[LDA] AlAsSiSe [P3m1, No. 156]: hole mass (harmonic mean over directions) = 0.323 m_e
[OFR2] Cd₃Zn₂S₃Se₂ [R3m, No. 160]: hole mass (harmonic mean over directions) = 0.327 m_e
[TASK] CsKBr2 [R-3m]: hole mass (harmonic mean over directions) = 2.149 m_e
[PBEsol+D3] Ga₂BP₃ [Cmc2₁, No. 36]: hole mass (harmonic mean over directions) = 0.291 m_e, energy of mixing from GaP and BP in the P63mc structure = 73.58 meV/atom
[LDA] MgZnTl2F6 [Fm-3m] (remark: doubtful): hole mass (harmonic mean over directions) = 1.518 m_e
[r2SCAN] HgMg₃S₃Se [Cm, No. 8]: hole mass (harmonic mean over directions) = 0.727 m_e
[PBEsol] InBi₂O₄F [C2/m, No. 12]: hole mass (harmonic mean over directions) = 1.278 m_e, shear modulus (Hill average) = 27.43 GPa, Young's modulus (Hill average) = 75.62 GPa, Poisson's ratio (Hill average) = 0.378, longitudinal speed of sound in a polycrystal = 3.903 km/s
[LDA] K₂RbF₃ [Immm, No. 71] (remark: doubtful): hole mass (harmonic mean over directions) = 3.810 m_e
[r2SCAN] AlYLu₂O₆ [R-3, No. 148] (remark: doubtful): hole mass (harmonic mean over directions) = 2.211 m_e
[mTASK] GaSbO₄ (gallium antimonate) [P2₁/c, No. 14]: hole mass (harmonic mean over directions) = 1.404 m_e
[PBEsol+U] TaSrNO₂ [I4cm, No. 108]: hole mass (harmonic mean over directions) = 0.481 m_e
[TM] AlTlPAs [Cc, No. 9]: hole mass (harmonic mean over directions) = 0.144 m_e
[LDA] In₄RbI₅ [I4/m, No. 87]: hole mass (harmonic mean over directions) = 0.405 m_e
[PBEsol] Ba3Se2Te [P-3m1]: hole mass (harmonic mean over directions) = 0.474 m_e, shear modulus (Hill average) = 20.96 GPa, Young's modulus (Hill average) = 52.98 GPa, elastic constant C11 = 63.54 GPa, elastic constant C12 = 20.31 GPa
[r2SCAN] Nb₂NaLiO₆ [Pmm2, No. 25] (remark: doubtful): hole mass (harmonic mean over directions) = 1.756 m_e
[PBEsol] CdAg₂SiS₃Se [Cm, No. 8]: hole mass (harmonic mean over directions) = 1.010 m_e, shear modulus (Hill average) = 17.49 GPa, Young's modulus (Hill average) = 48.07 GPa, Poisson's ratio (Hill average) = 0.374, longitudinal speed of sound in a polycrystal = 4.192 km/s
[LDA] AlVO₄ (aluminum vanadate) [Cmcm, No. 63]: hole mass (harmonic mean over directions) = 1.831 m_e
[LDA] Hf3SSe5 [P31m]: hole mass (harmonic mean over directions) = 0.259 m_e
[TASK] MgGa₂O₄ (magnesium gallate) [Cmcm, No. 63] (remark: doubtful): hole mass (harmonic mean over directions) = 1.602 m_e
[LDA] Cs₂SeCl₄Br₂ [I4/mmm, No. 139] (remark: doubtful): hole mass (harmonic mean over directions) = 2.278 m_e
[r2SCAN] BeNaP [P4/nmm, No. 129]: hole mass (harmonic mean over directions) = 0.387 m_e
[vdW-DF3-opt2] Ag2HfWO6 [R-3]: hole mass (harmonic mean over directions) = 1.963 m_e
[WC] Ga4PAs2Sb [P-4m2] (remark: doubtful: the gap is so narrow that the bands may be inverted): hole mass (harmonic mean over directions) = 0.058 m_e
[PBEsol] CdMg2Zn2STe4 [Cm]: hole mass (harmonic mean over directions) = 0.469 m_e, shear modulus (Hill average) = 16.81 GPa, Young's modulus (Hill average) = 44.87 GPa, highest zone-centre vibration of the computed cell = 333.6 cm⁻¹, energy of mixing from CdZn4STe4 and CdMg4STe4 in the Imm2 structure = 9.870 meV/atom, Poisson's ratio (Hill average) = 0.335